Relaxed structures from a DFT study of interstitial H near the interface of amorphous Al2O3 on bixbyite In2O3(001)

They can include metastable forms and reference structures, such as a clean host or a free molecule. Learned potentials proposed many of the starting structures, and made any amorphous part.

A periodic cell (Al88HIn96O276, net moment 1 μB), relaxed in HSE06:
461
Lattice="10.1571 10.1571 0 -10.1571 10.1571 0 0 0 26.5713" pbc="T T T"
O -0.577 3.225 -0.002
O -3.717 3.994 0.174
O -3.718 14.15 0.178
O 1.943 4.493 0.258
O 1.942 14.65 0.259
O -6.288 9.49 0.365
O 3.868 9.492 0.363
In -7.481 7.781 0.955
In 2.678 7.782 0.956
In -2.29 2.69 1.124
In 0.084 4.952 1.087
In 0.21 9.841 1.08
In -2.29 12.848 1.125
In 0.083 15.11 1.088
In 0.209 19.997 1.08
In 2.709 2.793 1.246
In -2.546 7.761 1.151
In 7.61 7.76 1.151
In 2.709 12.95 1.246
In -4.803 5.439 1.274
In 5.353 5.439 1.274
In -4.869 10.734 1.254
In 5.289 10.734 1.253
O -0.848 1.244 2.105
O 1.194 6.432 2.144
O -3.844 9.097 2.135
O 6.312 9.097 2.136
O -0.847 11.402 2.105
O 1.193 16.589 2.144
O -5.969 14.207 2.245
O 4.189 14.206 2.244
O -6.152 6.798 2.333
O 4.006 6.798 2.334
O -8.445 9.172 2.418
O 1.713 9.172 2.417
O -1.419 4.135 2.485
O -3.362 6.347 2.53
O -1.083 8.668 2.478
O -1.419 14.292 2.486
O -3.362 16.505 2.53
O -1.084 18.825 2.478
O -6.496 11.503 2.556
O 3.661 11.503 2.556
O -3.663 11.889 2.634
O 6.495 11.89 2.633
O 1.368 3.635 2.686
O 1.369 13.792 2.686
In 2.65 5.248 3.322
In -2.334 10.285 3.332
In 7.823 10.285 3.332
In 2.65 15.405 3.321
In -0.181 2.677 3.688
In -4.636 7.769 3.672
In 0.482 7.762 3.653
In 5.521 7.769 3.673
In -0.18 12.834 3.688
In 0.481 17.919 3.653
In -5.245 12.842 3.77
In 4.913 12.842 3.769
In -7.494 10.316 3.997
In 2.664 10.315 3.997
In -2.364 5.228 4.065
In -2.364 15.385 4.066
O 1.349 1.704 4.839
O -1.049 6.811 4.806
O -6.151 8.73 4.759
O 4.006 8.73 4.761
O 1.349 11.861 4.839
O -3.716 13.842 4.829
O 6.442 13.842 4.829
O -1.049 16.967 4.806
O 3.657 4.141 4.915
O 1.729 6.363 4.881
O -3.367 9.193 4.856
O 6.79 9.193 4.857
O -1.411 11.434 4.87
O 8.746 11.435 4.87
O 3.658 14.298 4.914
O 1.73 16.52 4.881
O -3.836 6.442 5.235
O 6.321 6.442 5.236
O -8.903 9.115 5.209
O 1.254 9.114 5.209
O -0.952 4.038 5.261
O -6.059 11.495 5.282
O 4.099 11.495 5.281
O -0.952 14.194 5.261
In 0.156 0.5 6.226
In -2.379 2.701 6.233
In 2.686 2.709 6.232
In 0.158 5.59 6.226
In -7.483 7.782 6.217
In -2.401 7.783 6.212
In 2.673 7.781 6.218
In 7.756 7.784 6.213
In -4.928 9.971 6.211
In 5.229 9.971 6.213
In 0.156 10.656 6.225
In -2.38 12.857 6.232
In 2.688 12.865 6.231
In -4.937 15.062 6.244
In 5.221 15.062 6.243
In 0.159 15.747 6.225
O 1.271 4.054 7.208
O -6.059 6.444 7.198
O 4.097 6.444 7.199
O -0.974 9.125 7.174
O -3.815 11.522 7.181
O 6.343 11.523 7.182
O 1.272 14.211 7.206
O -0.974 19.283 7.174
O -6.513 9.209 7.544
O 3.644 9.208 7.545
O -1.037 1.732 7.639
O -3.358 4.13 7.558
O -1.423 6.367 7.554
O 1.336 6.821 7.645
O -3.748 8.758 7.621
O 6.41 8.758 7.623
O -8.439 11.444 7.587
O 1.719 11.443 7.585
O -1.037 11.887 7.638
O -3.359 14.285 7.557
O -1.423 16.524 7.553
O 1.338 16.977 7.644
O -6.13 13.828 7.676
O 4.029 13.828 7.674
In 2.684 5.249 8.436
In -2.402 10.328 8.4
In 7.756 10.33 8.401
In 2.685 15.406 8.434
In 0.5 2.709 8.765
In -5.293 7.8 8.751
In -0.206 7.79 8.76
In 4.864 7.799 8.752
In -4.583 12.866 8.776
In 0.502 12.864 8.762
In 5.576 12.869 8.775
In -0.203 17.948 8.758
In -2.385 5.253 9.093
In -7.476 10.329 9.107
In 2.68 10.327 9.108
In -2.385 15.407 9.089
O -3.741 6.83 9.833
O 6.417 6.829 9.833
O -1.038 3.672 9.869
O 1.33 8.764 9.886
O -1.431 9.217 9.926
O 8.729 9.218 9.925
O -3.363 11.448 9.935
O 6.795 11.452 9.937
O -6.137 11.894 9.931
O 4.02 11.895 9.927
O -1.038 13.827 9.863
O 1.331 18.923 9.886
O 1.711 4.135 9.981
O 3.637 6.394 9.96
O 1.714 14.289 9.977
O 3.636 16.551 9.959
O -3.786 4.074 10.299
O -0.961 6.44 10.326
O -6.069 9.16 10.313
O 4.088 9.161 10.316
O -3.784 14.229 10.299
O -0.959 16.596 10.322
O 1.257 1.371 10.353
O 1.256 11.526 10.352
In -2.373 2.724 11.28
In 2.683 2.693 11.345
In 0.143 4.889 11.303
In -4.906 5.615 11.277
In 5.25 5.611 11.275
In -7.471 7.829 11.299
In -2.43 7.8 11.274
In 2.683 7.828 11.299
In 7.734 7.797 11.266
In 0.121 10.004 11.299
In -4.96 10.697 11.324
In 5.197 10.702 11.32
In 2.685 12.847 11.343
In -2.372 12.873 11.273
In 0.147 15.042 11.293
In 0.124 20.163 11.298
O -3.864 9.148 12.222
O 6.3 9.151 12.212
O -6.024 14.207 12.167
O 4.138 14.204 12.164
O 1.241 6.436 12.349
O 1.238 16.591 12.344
O -0.978 1.38 12.37
O -0.982 11.532 12.37
O -1.401 4.128 12.633
O -3.356 6.375 12.597
O -1.061 8.78 12.625
O -3.736 11.978 12.63
O 6.422 11.975 12.631
O -1.393 14.278 12.622
O -3.351 16.53 12.595
O -1.058 18.937 12.623
O 1.361 3.661 12.749
O -6.127 6.88 12.678
O 4.033 6.883 12.677
O -8.474 9.198 12.655
O 1.68 9.197 12.656
O 1.359 13.813 12.741
O -6.534 11.474 12.84
O 3.623 11.471 12.838
In 2.738 5.282 13.393
In -2.483 10.294 13.428
In 7.686 10.3 13.423
In 2.739 15.434 13.38
In 0.39 7.755 13.789
In 0.394 17.914 13.784
In -0.16 2.736 13.913
In -4.635 7.75 13.922
In 5.529 7.786 13.88
In -5.238 12.897 13.852
In -0.158 12.884 13.905
In 4.921 12.892 13.856
In -2.285 5.314 14.146
In -2.259 15.46 14.13
In -7.59 10.221 14.28
In 2.56 10.222 14.278
O 3.856 4.276 14.812
O -1.247 6.994 14.845
O 3.818 14.402 14.807
O -1.238 17.142 14.847
O -3.173 8.962 14.874
O 6.993 8.962 14.863
O -5.981 9.057 14.973
O 4.176 9.064 14.96
O 1.056 1.405 15.067
O -3.44 3.573 15.085
O 1.055 11.566 15.07
O -3.447 13.751 15.079
O -4.044 6.145 15.243
O 6.154 6.174 15.224
O -1.486 11.294 15.194
O 8.675 11.286 15.197
O -4.359 11.417 15.207
O 5.796 11.409 15.21
O 2.143 16.433 15.247
O -0.811 4.166 15.323
O 2.118 6.28 15.258
O -0.813 14.314 15.32
O 1.095 8.906 15.432
O 1.106 19.053 15.43
Al -2.909 12.177 15.786
Al 7.251 12.16 15.789
Al -2.158 8.07 15.943
Al 7.999 8.066 15.937
Al -0.015 0.17 16.084
Al -5.374 10.296 16.082
Al -0.023 10.332 16.085
Al 4.776 10.294 16.083
H 4.705 6.411 16.197
O -6.824 11.304 16.245
O 3.332 11.309 16.246
Al -4.174 14.908 16.244
Al -4.133 4.741 16.251
Al 3.079 4.947 16.296
Al 3.051 15.08 16.28
O 1.617 3.862 16.401
O 1.597 14.018 16.413
Al 1.919 2.086 16.718
Al 0.067 4.766 16.709
Al 1.638 7.28 16.679
Al 1.914 12.239 16.719
Al 0.051 14.923 16.71
Al 1.664 17.445 16.664
O -1.026 9.066 16.915
O -1.017 19.212 16.907
O -5.533 14.191 17.125
O 4.626 14.251 17.117
O 0.069 6.501 17.185
O 0.101 16.653 17.182
O -2.705 4.873 17.394
O -3.091 7.603 17.357
O 7.064 7.61 17.355
O -2.726 15.039 17.386
O 0.638 1.068 17.521
O 0.635 11.226 17.524
O -4.584 9.895 17.582
O 5.561 9.892 17.584
O -2.855 12.217 17.556
O 7.302 12.213 17.558
O 2.845 16.271 17.636
O 2.767 6.082 17.684
O 1.446 8.485 18.029
O 1.457 18.644 18.022
O -0.393 3.933 18.305
O -0.407 14.093 18.304
Al -2.161 3.474 18.407
Al -2.563 6.319 18.398
Al -0.313 8.145 18.36
Al -2.177 13.641 18.4
Al -2.574 16.481 18.396
Al -0.301 18.295 18.351
O 2.439 2.763 18.472
O 2.447 12.927 18.461
Al -4.303 8.293 18.575
Al 5.842 8.29 18.575
Al -5.999 13.341 18.575
Al 4.166 13.357 18.558
Al -3.649 10.969 18.718
Al 6.502 10.966 18.718
O -6.016 7.99 18.973
O 4.128 7.974 18.968
Al 1.091 3.588 19.35
Al -7.56 8.707 19.347
Al -9.398 10.862 19.263
Al 0.758 10.86 19.265
Al 1.088 13.744 19.339
Al 3.33 6.201 19.413
O -3.946 6.589 19.396
O 6.209 6.594 19.402
Al 2.59 8.701 19.351
O -5.152 11.959 19.391
O 5.004 11.969 19.379
Al 3.356 16.373 19.393
O -1.259 17.109 19.441
O -1.26 6.957 19.453
O -3.34 9.404 19.595
O 6.81 9.403 19.594
O -0.424 9.542 19.603
O -0.422 19.696 19.596
O -3.22 3.902 19.723
O 4.282 4.558 19.661
O -3.227 14.06 19.724
O 4.286 14.72 19.655
O -7.704 10.413 19.768
O 2.455 10.412 19.762
O 7.708 11.593 20.047
O -2.447 11.595 20.052
O 0.292 2.191 20.159
O 0.296 12.349 20.155
O 1.876 15.035 20.239
O 1.879 4.874 20.262
O 2.106 7.325 20.321
O 2.117 17.479 20.305
Al -4.213 5.311 20.593
Al -4.218 15.467 20.593
Al -1.923 9.834 20.659
Al 8.234 9.831 20.651
Al -6.227 11.168 20.785
Al 3.927 11.172 20.775
Al -3.672 12.722 20.922
Al 6.487 12.722 20.918
O -5.869 6.26 21.213
O 4.28 6.257 21.218
Al -1.593 16.939 21.247
Al -1.592 6.784 21.256
Al 3.689 4.242 21.424
Al 3.69 14.4 21.413
O -7.059 12.634 21.516
O 3.097 12.636 21.508
Al -0.899 2.262 21.556
Al -0.902 12.421 21.55
Al 1.666 16.318 21.635
O -2.849 5.676 21.734
Al 1.665 6.163 21.654
O -4.626 11.386 21.746
O 5.528 11.387 21.738
O -2.85 15.833 21.731
O -2.262 8.373 21.8
O 7.898 8.371 21.794
O -6.418 9.5 21.785
O 3.737 9.5 21.783
O -4.709 14.105 21.791
O 5.449 14.104 21.786
O -0.105 6.119 22.004
O -0.977 10.693 22.015
O 9.18 10.69 22.012
O -0.103 16.276 21.994
O -2.402 2.943 22.111
O -2.402 13.103 22.111
Al -6.17 7.718 22.194
Al 3.986 7.719 22.196
O 0.144 3.388 22.494
O 0.142 13.547 22.488
O 2.491 4.672 22.696
O 2.487 14.832 22.677
Al 1.821 2.858 22.813
Al 1.82 13.019 22.805
O 2.406 7.349 22.877
O 2.404 17.506 22.867
O -8.659 11.132 22.954
O 1.498 11.136 22.952
Al -3.216 4.242 23.086
Al -3.215 14.401 23.085
Al -7.215 10.159 23.214
Al 2.942 10.163 23.211
Al -3.216 8.308 23.343
Al 6.943 8.308 23.337
Al 0.008 0.086 23.404
Al -0.191 4.954 23.401
Al 0.01 10.246 23.406
Al -0.188 15.114 23.393
O -4.933 7.737 23.485
O 5.226 7.738 23.483
Al -4.425 11.358 23.489
Al 5.732 11.358 23.481
O 0.122 8.587 23.967
O -3.255 10.033 23.987
O 6.903 10.034 23.981
O 0.122 18.742 23.965
O -6.044 11.084 24.137
O 4.115 11.086 24.134
O -1.719 4.693 24.166
O -4.025 5.396 24.179
O -3.993 12.897 24.179
O 6.163 12.897 24.175
O -1.716 14.855 24.161
O -4.023 15.554 24.18
O -2.202 7.409 24.442
O -2.202 17.568 24.441
Al 1.766 17.865 24.545
O 1.642 3.155 24.593
O 0.866 5.877 24.561
Al 1.768 7.712 24.552
O 1.64 13.319 24.587
O 0.867 16.036 24.556
O -7.65 9.355 24.666
O 2.506 9.361 24.665
O -0.665 1.062 24.785
O -0.663 11.221 24.787
Al -5.324 6.355 24.898
Al 4.834 6.357 24.9
Al 2.322 4.863 25.148
Al -2.655 5.834 25.245
Al 2.321 15.024 25.151
Al -2.652 15.993 25.243
O 4.104 4.593 25.293
O 4.103 14.748 25.289
Al -0.698 7.796 25.404
Al -2.227 10.516 25.382
Al 7.928 10.515 25.38
Al -0.697 17.954 25.404
O 3.145 6.824 25.47
O 3.142 16.976 25.466
Al 0.467 2.26 25.583
Al 0.469 12.422 25.581
Al -4.895 13.435 25.587
Al 5.262 13.435 25.584
Al -6.929 10.639 25.76
Al 3.23 10.642 25.759
O -4.128 6.723 26.296
O 6.031 6.724 26.297
O 0.887 8.087 26.336
O -1.535 9.162 26.324
O 8.621 9.163 26.323
O 0.886 18.244 26.337
O -5.943 12.171 26.443
O 4.215 12.172 26.442
O -1.362 6.358 26.543
O -8.568 11.337 26.538
O -3.207 11.324 26.534
O 1.59 11.342 26.536
O 6.949 11.324 26.531
O -1.361 16.516 26.542
O -0.578 13.385 26.568

A periodic cell (Al88HIn96O276, charge -1), relaxed in HSE06:
461
Lattice="10.1571 10.1571 0 -10.1571 10.1571 0 0 0 26.5713" pbc="T T T"
O -0.595 3.189 0.011
O -8.587 11.268 0.009
O 1.567 11.268 -0.001
O -0.59 13.35 0.005
O -3.664 3.973 0.212
O 1.931 4.484 0.182
O -3.664 14.141 0.19
O 1.937 14.667 0.192
O 3.858 9.448 0.354
O -6.297 9.451 0.353
In -7.5 7.745 0.933
In 2.653 7.741 0.92
In 0.091 4.941 1.032
In 0.095 15.098 1.042
In 0.205 9.812 1.09
In 0.205 19.971 1.096
In -2.288 2.67 1.162
In 2.707 2.805 1.207
In -4.848 5.409 1.214
In 5.314 5.412 1.22
In -2.562 7.731 1.15
In 7.6 7.733 1.156
In -2.287 12.832 1.154
In 2.712 12.972 1.201
In -4.89 10.706 1.262
In 5.265 10.705 1.265
O -0.851 1.222 2.124
O 1.185 6.409 2.126
O -3.852 9.079 2.137
O 6.305 9.077 2.139
O -0.853 11.38 2.117
O 1.183 16.57 2.138
O -5.971 14.184 2.239
O 4.183 14.188 2.248
O -6.168 6.777 2.309
O 3.989 6.775 2.307
O -8.446 9.141 2.423
O 1.709 9.138 2.419
O -1.398 4.131 2.49
O -3.393 6.316 2.515
O -1.094 8.642 2.479
O -6.508 11.492 2.548
O 3.646 11.495 2.549
O -1.401 14.287 2.487
O -3.389 16.472 2.515
O -1.092 18.801 2.484
O -3.671 11.866 2.644
O 1.376 3.62 2.663
O 6.485 11.863 2.652
O 1.373 13.779 2.658
In 2.645 5.231 3.306
In -2.338 10.266 3.334
In 7.818 10.268 3.34
In 2.645 15.389 3.31
In 0.481 7.74 3.643
In -0.173 2.674 3.682
In -4.646 7.74 3.656
In 5.51 7.741 3.658
In -0.172 12.827 3.678
In 0.483 17.9 3.651
In -5.252 12.828 3.761
In 4.903 12.829 3.765
In -2.371 5.216 4.048
In -7.496 10.303 3.987
In 2.659 10.303 3.984
In -2.366 15.374 4.05
O 4.007 8.717 4.747
O 1.351 1.698 4.837
O -1.053 6.797 4.8
O -6.149 8.714 4.75
O 1.35 11.856 4.834
O -3.717 13.829 4.824
O 6.438 13.831 4.83
O -1.048 16.954 4.801
O 3.654 4.129 4.91
O 1.728 6.349 4.869
O -3.371 9.176 4.853
O 6.786 9.176 4.856
O -1.41 11.424 4.869
O 8.747 11.426 4.874
O 3.653 14.291 4.917
O 1.734 16.508 4.877
O -3.838 6.431 5.231
O 6.326 6.43 5.23
O -8.899 9.107 5.209
O 1.255 9.105 5.205
O -0.953 4.028 5.26
O -6.06 11.481 5.277
O 4.096 11.484 5.28
O -0.948 14.185 5.257
In 0.159 0.497 6.222
In -2.379 2.694 6.23
In 2.691 2.697 6.228
In 0.156 5.579 6.217
In -7.476 7.775 6.21
In -2.403 7.773 6.205
In 2.675 7.772 6.205
In 7.76 7.774 6.206
In -4.923 9.96 6.202
In 5.234 9.963 6.203
In 0.159 10.65 6.219
In -2.376 12.847 6.222
In 2.69 12.859 6.23
In -4.933 15.049 6.233
In 5.222 15.052 6.241
In 0.163 15.736 6.218
O 1.272 4.044 7.205
O -6.052 6.44 7.2
O 4.101 6.435 7.177
O -0.976 9.12 7.162
O -3.813 11.514 7.18
O 6.344 11.516 7.184
O 1.277 14.209 7.211
O -0.97 19.278 7.163
O -6.507 9.206 7.541
O 3.653 9.199 7.534
O -1.409 16.521 7.545
O -1.032 1.73 7.641
O -3.355 4.124 7.562
O -1.423 6.36 7.55
O 1.337 6.808 7.628
O -3.744 8.753 7.617
O 6.421 8.755 7.62
O -8.435 11.44 7.589
O 1.724 11.44 7.579
O -1.032 11.887 7.637
O -3.351 14.276 7.553
O 1.35 16.974 7.637
O -6.121 13.815 7.671
O 4.031 13.824 7.679
In 2.685 5.238 8.417
In -2.4 10.328 8.396
In 7.761 10.331 8.403
In 2.695 15.411 8.439
In -0.203 7.786 8.744
In 4.877 7.789 8.736
In -0.178 17.957 8.742
In 0.502 2.707 8.77
In -5.288 7.803 8.752
In -4.569 12.859 8.777
In 0.505 12.866 8.761
In 5.581 12.868 8.781
In -2.384 5.252 9.096
In -7.459 10.336 9.107
In 2.694 10.327 9.098
In -2.368 15.398 9.075
O -3.732 6.838 9.83
O 6.433 6.808 9.806
O 1.341 8.763 9.847
O -1.038 3.667 9.879
O 3.649 6.381 9.921
O -1.424 9.218 9.909
O 8.769 9.228 9.905
O -3.343 11.455 9.944
O 6.801 11.461 9.942
O -6.127 11.905 9.944
O 4.029 11.895 9.937
O -1.026 13.83 9.879
O 1.355 18.928 9.886
O 1.717 4.134 9.982
O 1.717 14.302 9.98
O 3.643 16.564 9.969
O -3.787 4.082 10.309
O -0.956 6.441 10.32
O -6.049 9.177 10.314
O 4.1 9.156 10.305
O 1.268 11.535 10.338
O -3.766 14.218 10.298
O -0.933 16.594 10.299
O 1.271 1.375 10.356
In 5.262 5.584 11.246
In 7.779 7.788 11.223
In -2.388 2.724 11.293
In 0.138 4.886 11.302
In -4.895 5.642 11.29
In -2.424 7.812 11.271
In 2.696 7.81 11.263
In -7.451 7.857 11.316
In -10.008 10.01 11.302
In 0.126 10.014 11.267
In -4.946 10.718 11.338
In 5.198 10.694 11.336
In -2.347 12.886 11.303
In 2.687 12.876 11.333
In 0.15 15.054 11.312
In 2.682 2.696 11.36
O 6.403 9.165 12.101
O -3.853 9.17 12.226
O -6.005 14.182 12.192
O 4.141 14.24 12.171
O 1.247 6.428 12.337
O 1.244 16.618 12.345
O -0.967 1.391 12.371
O -0.933 11.558 12.387
O -1.427 4.139 12.642
O -3.348 6.401 12.594
O 4.046 6.799 12.598
O -1.049 8.798 12.593
O 1.677 9.179 12.575
O -3.72 11.992 12.644
O -3.323 16.536 12.564
O -1.02 18.923 12.613
O -6.109 6.92 12.699
O -8.451 9.229 12.671
O 6.411 11.968 12.67
O 1.363 13.84 12.745
O -1.377 14.301 12.667
O 1.347 3.674 12.755
O 3.6 11.535 12.825
O -6.536 11.503 12.871
In 2.738 5.29 13.383
In -2.438 10.319 13.409
In 7.719 10.284 13.383
In 2.738 15.48 13.383
H 4.251 9.109 13.684
In 0.398 7.757 13.766
In 5.567 7.757 13.773
In 0.42 17.931 13.818
In -0.212 2.786 13.926
In -5.239 12.93 13.878
In 4.898 12.95 13.861
In -4.615 7.806 13.953
In -0.094 12.925 13.974
In -2.305 5.337 14.162
In 2.646 10.148 14.157
In -2.269 15.5 14.162
In -7.622 10.29 14.313
O -1.22 7.014 14.797
O 6.94 8.978 14.812
O 3.734 14.422 14.819
O 3.799 4.338 14.858
O -3.1 8.998 14.855
O -1.247 17.189 14.878
O -5.981 9.135 14.993
O 1.009 1.526 15.115
O -3.514 3.535 15.12
O -3.456 13.784 15.068
O -4.057 6.131 15.21
O 6.102 6.201 15.207
O 2.213 6.529 15.25
O 8.58 11.296 15.199
O -1.38 11.41 15.177
O -4.33 11.461 15.226
O 1.31 11.663 15.181
O 2.11 16.55 15.234
O -0.823 4.227 15.335
O 1.064 9.056 15.285
O 5.547 11.392 15.276
O -0.813 14.358 15.385
O 1.06 19.171 15.42
Al 7.095 12.085 15.811
Al -2.864 12.226 15.78
Al -2.055 8.118 15.929
Al 7.953 8.126 15.923
O 3.509 9.255 16.026
Al -0.064 0.251 16.106
Al -5.396 10.387 16.101
Al 0.059 10.429 16.081
O -6.85 11.422 16.245
Al -4.193 14.947 16.221
Al -4.133 4.771 16.293
Al 3.042 5.125 16.308
Al 3.06 15.184 16.3
Al 2.348 7.915 16.432
O 1.569 4.09 16.514
Al 4.539 10.592 16.482
O 1.576 14.173 16.491
Al 1.661 17.521 16.683
Al 1.876 2.22 16.75
Al -0.08 4.867 16.794
Al 0.015 15.007 16.794
O 9.091 9.113 16.912
O -0.971 9.173 16.876
Al 1.879 12.437 16.892
O 3.582 11.954 17.029
O -5.542 14.295 17.153
O 4.586 14.441 17.159
O 0.097 16.744 17.241
O -3.056 7.664 17.287
O 7.01 7.669 17.344
O -2.699 4.857 17.381
O -0.548 6.499 17.367
O -2.745 15.077 17.369
O 0.608 1.145 17.544
O 3.226 6.43 17.536
O -2.838 12.264 17.547
O -4.592 9.949 17.574
O 5.696 10.039 17.617
O 0.625 11.325 17.559
O 7.292 12.233 17.573
O 2.863 16.41 17.628
O 1.46 8.496 17.914
O 1.429 18.758 17.986
Al -2.313 6.388 18.259
Al -0.297 8.184 18.299
Al -0.344 18.329 18.337
Al -2.184 3.499 18.419
O -0.409 3.95 18.397
Al 4.037 13.276 18.442
Al -2.207 13.688 18.424
O -0.457 14.22 18.416
Al -2.719 16.508 18.382
O 2.405 2.847 18.5
Al -4.218 8.287 18.528
Al 5.872 8.474 18.521
Al -6.025 13.429 18.595
Al -3.66 11.002 18.706
O 2.249 13.123 18.656
Al 6.551 11.053 18.804
O -5.948 8.061 18.948
O 4.189 8.321 19.033
O 5.929 6.546 19.243
O -3.858 6.545 19.256
Al 3.835 6.495 19.301
Al -7.526 8.749 19.259
Al 2.531 8.784 19.3
Al -9.403 10.866 19.272
Al 0.726 10.989 19.308
Al 3.576 16.473 19.333
O -5.176 12.019 19.386
O 5.006 12.01 19.449
O -1.416 17.153 19.431
Al 1.063 3.586 19.472
O -1.274 7.154 19.562
O -3.309 9.424 19.553
O 6.861 9.431 19.622
O -0.39 9.616 19.589
Al 0.974 13.87 19.563
O 4.188 14.712 19.642
O -0.421 19.691 19.627
O -3.237 3.888 19.734
O 4.171 4.632 19.709
O -7.69 10.432 19.738
O -3.302 14.112 19.708
O 2.399 10.473 19.774
O -2.505 11.629 20.032
O 2.185 7.271 20.108
O 7.726 11.623 20.102
O 2.125 17.476 20.146
O 0.282 2.159 20.213
O 0.188 12.418 20.242
Al -4.195 5.308 20.507
O 1.779 4.734 20.615
Al -1.923 9.872 20.633
O 1.8 14.988 20.649
Al -4.29 15.471 20.616
Al 8.242 9.869 20.695
Al -6.236 11.186 20.768
Al 3.924 11.201 20.794
Al -3.699 12.744 20.907
Al 6.452 12.752 20.946
O -5.806 6.345 21.132
O 4.377 6.397 21.198
Al -1.682 17.001 21.242
Al -1.677 6.867 21.267
Al 1.533 6.331 21.439
Al 3.58 4.23 21.477
O -7.098 12.599 21.505
O 3.072 12.617 21.544
Al 3.642 14.409 21.462
Al 1.532 16.539 21.507
Al -0.898 2.283 21.613
O -2.895 5.718 21.719
O -4.64 11.402 21.745
Al -0.887 12.465 21.683
O -2.919 15.887 21.688
O -2.326 8.45 21.828
O 7.853 8.416 21.827
O -6.42 9.495 21.768
O 3.7 9.521 21.789
O 5.529 11.389 21.775
O -4.756 14.116 21.786
O 5.436 14.135 21.767
O -0.164 6.193 21.978
O -1.018 10.723 22.044
O -0.183 16.369 21.973
O -2.405 2.986 22.125
O 9.159 10.705 22.062
O -2.417 13.164 22.095
Al -6.143 7.725 22.183
Al 3.982 7.762 22.223
O 0.179 3.393 22.559
O 0.192 13.59 22.589
O 2.347 7.313 22.754
O 2.378 17.498 22.776
Al 1.858 2.804 22.896
O -8.674 11.089 22.945
Al 1.888 13.004 22.917
O 1.455 11.125 22.962
Al -3.249 4.295 23.053
O 2.758 4.466 23.05
Al -3.277 14.414 23.085
O 2.796 14.65 23.059
Al -7.221 10.141 23.198
Al 2.91 10.184 23.209
Al 0.002 0.067 23.427
Al -0.207 4.991 23.36
Al 6.906 8.341 23.371
Al -3.253 8.351 23.362
Al -0.019 10.227 23.412
Al -0.222 15.171 23.381
O -4.956 7.76 23.505
O 5.195 7.782 23.529
Al -4.458 11.373 23.488
Al 5.703 11.372 23.514
O 0.104 8.562 23.949
O 6.873 10.049 24.02
O -3.295 10.06 24.015
O 0.116 18.712 23.956
O -1.737 4.741 24.129
O -6.072 11.078 24.133
O -1.756 14.89 24.128
O -4.052 5.414 24.177
O 4.079 11.085 24.151
O -4.02 12.915 24.177
O 6.139 12.911 24.192
O -4.06 15.583 24.163
O -2.228 7.442 24.444
O -2.22 17.586 24.444
O 0.89 5.841 24.503
Al 1.745 7.65 24.488
O 0.885 16.019 24.498
Al 1.755 17.819 24.511
O -7.655 9.316 24.64
O 2.494 9.313 24.627
O 1.663 3.002 24.672
O 1.676 13.186 24.689
O -0.676 1.021 24.814
O -0.691 11.193 24.799
Al -5.318 6.37 24.925
Al 4.828 6.376 24.924
Al 2.386 4.754 25.014
Al 2.405 14.939 25.026
Al -2.661 5.853 25.225
Al -2.676 16.007 25.235
O 3.142 6.822 25.392
Al -0.715 7.807 25.405
Al -2.256 10.512 25.404
Al 7.91 10.504 25.409
O 3.145 16.965 25.388
Al -0.708 17.95 25.409
O 4.178 4.614 25.515
O 4.191 14.777 25.549
Al 0.448 2.198 25.63
Al 0.451 12.359 25.62
Al -4.862 13.403 25.642
Al 5.305 13.403 25.648
Al -6.95 10.602 25.756
Al 3.204 10.596 25.759
O -4.107 6.744 26.3
O 6.047 6.738 26.298
O 0.871 8.065 26.321
O 8.613 9.148 26.342
O -1.553 9.16 26.339
O 0.882 18.214 26.325
O -5.944 12.132 26.446
O -1.36 6.353 26.52
O -3.236 11.332 26.544
O 4.216 12.133 26.457
O -1.362 16.504 26.523
O 6.931 11.317 26.555
